Simulation summary

tetragonal Ta3W6Mo (P4/mmm)
functional: r2SCAN
energy of formation: -0.12 eV per atom

Hf4AlC2N (P63mc)
functional: HSE06
theoretical band gap: 0.00 eV

tetragonal Th2ScGa2 (P4/mbm), (1 0 0) surface plane
functional: r2SCAN
work function: 3.53 eV

tetragonal SrMg6In2 (P4/mmm), (1 0 3) surface plane
functional: r2SCAN
work function: 3.52 eV

monoclinic Cd2Si2SbAs3 (C2)
functional: r²SCAN+rVV10
shear modulus: 31 GPa
Young's modulus: 81 GPa

rhombohedral Ca3Sb2Te2S4 (R-3m)
functional: r²SCAN+rVV10
elongation of the equilibrium shape: 1
flatness of the equilibrium shape: 3.63
share of the equilibrium shape on its main form of face: 63 %
mean surface energy of the equilibrium shape: 0.30 J/m²
formation energy of a 5 nm particle: -1.323 eV per atom
sphericity of the equilibrium shape: 0.66

rock-salt yttrium monosulphide, nonmagnetic calculation
functional: r2SCAN
theoretical band gap: 0.00 eV
observed: YS (Fm-3m): band gap 0 eV (a metal, no gap)

cubic CuRh2Te4 (Fd-3m)
functional: r2SCAN
energy of formation: -0.40 eV per atom

monoclinic ordered Hf0.5Zr2.5C2 (C2/m), (0 0 1) surface plane
functional: r2SCAN
surface energy: 1.96 J/m²

tetragonal Ti2Ru (I4/mmm), (0 0 1) surface plane
functional: r2SCAN
work function: 3.93 eV

monoclinic Y7Cu16FeO32 (C2)
functional: r²SCAN+U
energy of formation: -1.81 eV per atom

Cu2AlBSe4 (I-4), (102) surface, against: water
functional: band alignment (HSE06, as a correction to r²SCAN+rVV10)
margin for making hydrogen at pH 7 by HSE06: 0.81 eV
margin for making oxygen at pH 7 by HSE06: 0.60 eV
limiting margin for splitting neutral water by HSE06: 0.60 eV

Sr2Sn (Pnma), (001) surface
functional: r²SCAN+rVV10
remark: about 0.3 eV more on a face of like energy
semilocal electron affinity: 2.11 eV
semilocal ionisation energy: 2.56 eV

tetragonal TaFePt6 (P4/mmm)
functional: r2SCAN
net moment: 0.52 μB per atom

orthorhombic SrNi2Zn (Pmma)
functional: derived from r²SCAN, and from the RPA on the lowest face (on RPBE's orbitals, with r²SCAN's relaxation)
ratio of shear modulus times atomic spacing to surface energy by the RPA: 16.0

monoclinic SrCoO3 (strontium cobaltate) (C2/m), u: 10.1, double counting: fixed, kelvin: 600
functional: r²SCAN+DMFT at 600 K with U = 10.1 eV and a fixed double counting
magnetic ions' share of the states at the poorer edge of the gap by DMFT, taken as 0 if there is no gap or a wide band sets it: 0.00 %